MgNb2O6 (space group Pbcn), Mg vacancy by r2SCAN with HSE06 band edges (remark: further charges may be stable) → FWHM at 300 K of the luminescence from electron capture by a centre of charge +1 0.79 eV
ordered BaTe₀.₂₅Se₀.₅S₀.₂₅ (space group Imma, no. 74), (110) surface, outermost layer Ba₄TeSe₂S, subsurface Ba₄TeSe₂S by r2SCAN+rVV10 → occupied surface-state level above the bulk VBM 0.11 eV, mean tensile surface stress (τ_11 + τ_22)/2 0.6 N/m
hexagonal La2O3 (space group P-3m1), Y on La's site next to interstitial O by DFT (r2SCAN) → metastable (+1/+2) charge transition level above the VBM 0.45 eV, metastable (0/+1) charge transition level above the VBM 0.06 eV, metastable (-1/0) charge transition level above the VBM 1.97 eV, metastable (-2/-1) charge transition level above the VBM 0.98 eV
Lu₂Ti₀.₇Sn₁.₃O₇ (space group Fd3̄m, no. 227), statistically disordered mixed crystal by DFT (r2SCAN) → mixing enthalpy 3.9 meV/atom, Ω (regular solution model) 0.094 eV per shared site, ρ_calc 8.11 g/cm^3, excess volume relative to Vegard's law 0.4 %
AgCoF5 (space group C2/c), (110) surface, ending in half a plane of F over F and 2 Ag, from the bulk band edges by hybrid DFT (HSE06) → ionization potential (IP) 9.79 eV
La6MoO12 (space group R-3), O vacancy, site 18f at 0.04 0.18 0.89, in the growth that favours it most by r2SCAN with HSE06 band edges (remark: further charges may be stable) → formation energy at the VBM for charge state +2 -4.39 eV, formation energy at the VBM for charge state +1 -1.87 eV
AuMg₂Sr (space group Cmcm, no. 63), Mg/Sr site exchange, charge: 0 by DFT (r2SCAN) → total energy change on exchanging the positions of two nearby atoms 1.42 eV
CrB4 (space group Pnnm), (010) surface, ending in B over B and Cr by DFT (r2SCAN) → mean tensile surface stress (τ_11 + τ_22)/2 4.7 N/m
fluoroperovskite CaCsF₃, erbium replacing calcium, in the growth that favours it most by r2SCAN with HSE06 band edges (remark: further charges may be stable) → formation energy at the VBM for charge state +1 -7.22 eV, formation energy at the VBM for charge state -1 10.65 eV
CdAg₂GeTe₂Se₂ (space group C2, no. 5), indium replacing cadmium by hybrid DFT (HSE06) → (0/+1) charge transition level above the VBM 0.79 eV, (0/+1) charge transition level below the CBM 0.01 eV
Cu12As4S13 (space group I-43m), As and Cu on each other's sites, charge: 0 by DFT (r2SCAN) (remark: ends as another defect, in which an exchanged atom lies far from the site that it was given) → total energy change on exchanging the positions of two nearby atoms 1.07 eV
Ni2Si (space group P-62m), (11-20) surface, ending in Ni over 2 Ni and, on the other side, ending in 2 Ni over 3 Si by DFT (r2SCAN) → γ_avg 2.39 J m-2, average tensile surface stress (τ_11 + τ_22)/2 3.2 N/m
Sr2ZnSbN (space group P21/m), (001) surface, ending in Sr over Sb by r2SCAN+rVV10 → surface formation energy 0.70 J m-2
monoclinic HfO2 (space group P21/c), Sn on Hf's site by DFT (r2SCAN) → (-2/0) charge transition level above the VBM 3.82 eV
CsYCdSe3 (space group Cmcm), Cs vacancy, in the growth that favours it most by r2SCAN+rVV10 with HSE06 band edges (remark: further charges may be stable) → formation energy at the VBM for charge state 0 1.41 eV, formation energy at the VBM for charge state -1 1.89 eV
X1-Lu₂SiO₅, (100) surface, outermost layer O, subsurface LuO, from the bulk band edges by hybrid DFT (HSE06) → electron affinity 0.87 eV
anatase (TiO₂), complex of an oxygen monovacancy and yttrium replacing titanium by hybrid DFT (HSE06) → M_tot (q = +2) 1 μB
MgCN₂ (space group P6₃/mmc, no. 194), (101̄2) surface, outermost layer N, subsurface C, from the bulk band edges by hybrid DFT (HSE06) → ionization potential (IP) 6.69 eV
ordered Ge₀.₅Si₀.₅O₂ (space group P3₁21, no. 152), phosphorus replacing silicon, in the growth that favours it most by r2SCAN with HSE06 band edges → formation energy at the VBM for charge state +1 -3.66 eV, formation energy at the VBM for charge state 0 1.96 eV, formation energy at the VBM for charge state -1 7.21 eV
TiO₅S (space group C2/c, no. 15), (001) surface, outermost layer O, subsurface Ti, from the bulk band edges by DFT (r2SCAN) → electron affinity 6.27 eV
InSr₃Ba (space group P2₁/c, no. 14), Ba/Sr site exchange, charge: 0 by DFT (r2SCAN) → total energy change on exchanging the positions of two nearby atoms -0.07 eV
brannerite-type MnV2O6 (space group C2/m), (001) surface, ending in O over V by r2SCAN+U → mean tensile surface stress (τ_11 + τ_22)/2 3.7 N/m
DyLi₃Sb₂ (space group P3̄m1, no. 164), lithium-on-dysprosium antisite by r2SCAN with HSE06 band edges (remark: further charges may be stable; 4f levels left out) → (-1/0) charge transition level above the VBM 0.01 eV, (-1/0) charge transition level below the CBM 0.12 eV, (-2/-1) charge transition level above the VBM 0.02 eV, (-2/-1) charge transition level below the CBM 0.10 eV
Ru₂Ho₃Ge₃ (space group Cmcm, no. 63), (100) surface, outermost layer Ru2Ho3Ge3, subsurface Ru2Ho3Ge3 by DFT (r2SCAN) → outward shift δz of outer Ru atoms with respect to mid-slab -0.10 Å
CuGeF₆ (space group P1̄, no. 2), (010) surface, outermost layer F, subsurface 2 F by DFT (r2SCAN) → outward shift δz of outer F atoms with respect to mid-slab -0.01 Å
AgTiZr₂ (space group P4/mmm, no. 123), (101) surface, outermost layer half a layer of Ti, subsurface Zr by DFT (r2SCAN) → mean tensile surface stress (τ_11 + τ_22)/2 2.0 N/m
Zr₇Ba₂O₁₆ (space group R3̄, no. 148), nitrogen replacing oxygen, site 18f at 0.01 0.29 0.14 by r2SCAN with HSE06 band edges (remark: further charges may be stable) → ZPL of the conduction-band-to-defect transition (initial charge state 0) 3.63 eV, d_FC (electron capture, initial charge state 0) 1.27 eV, mean phonon energy of the q → q − 1 electron-capture transition with q = 0 55 meV, lower bound to the Huang-Rhys S factor for electron capture at a centre in charge state 0 22.8, classical NMP barrier (e⁻ capture, initial charge state 0) 1.11 eV, luminescence band maximum for radiative capture of an electron by the defect with charge 0 2.37 eV
Ni₃Fe (space group I4/mmm, no. 139), dilute solid solution of antimony by DFT (r2SCAN) (remark: it replaces Fe) → solution energy E_sol at solute saturation 0.75 eV, relaxation volume ΔV_rel 7.6 Å³ per solute atom
MgZn₂As₂O₈ (space group P2₁/c, no. 14) by r2SCAN with HSE06 band edges (remark: only lower bounds) → n-type doping limit below the CBM 0.61 eV
Ca₂SrO₃ (space group P3̄m1, no. 164), (101̄2) surface, outermost layer Ca2SrO3, subsurface Ca2SrO3 by DFT (r2SCAN) → outward shift δz of outer O atoms with respect to mid-slab -0.07 Å, outward shift δz of outer Ca atoms with respect to mid-slab -0.10 Å, outward shift δz of outer Sr atoms with respect to mid-slab 0.10 Å
YLaTe₃ (space group Cmcm, no. 63), zirconium replacing lanthanum by r2SCAN+rVV10 with HSE06 band edges → number of singly occupied orbitals in the +1 charge state 0.00, number of singly occupied orbitals in the 0 charge state 1
CuSbS₃ (space group R3̄, no. 148), tungsten replacing antimony, in the growth that favours it most by r2SCAN+rVV10 with HSE06 band edges → formation energy at the VBM for charge state +1 0.75 eV, formation energy at the VBM for charge state 0 1.38 eV, formation energy at the VBM for charge state -1 2.24 eV